We ran HSE06-D3(BJ)//r2SCAN+rVV10 with a ωB97M-V cluster correction on the reaction AsH3(g) + Cl* → AsH2* + HCl(g) (exchange with a surface group; the two bonds swap partners) at a surface Ge atom next to Si on Cl-covered Si(001)-2×1 (2.36 nm² cell) (remark: not checked against measurements; includes a rearrangement after desorption) and found that its ΔE_des (gaseous product) is -0.16 eV.
We ran HSE06 on O on N's site next to interstitial F in wurtzite GaN [P63mc] (charge +1, spin 1/2, about C1 symmetry, nucleus: Ga with 4 N at 1.89 to 1.95 Å, 1.89 Å from the atom with the most spin) (remark: this charge is never the stable one; the isotropic part lacks core polarization) and found that its smallest-magnitude principal value of the ⁶⁹Ga hyperfine tensor is -102 MHz, its intermediate-magnitude principal value of the ⁶⁹Ga hyperfine tensor is -107 MHz and its ⁶⁹Ga A-tensor eigenvalue of largest magnitude is -109 MHz.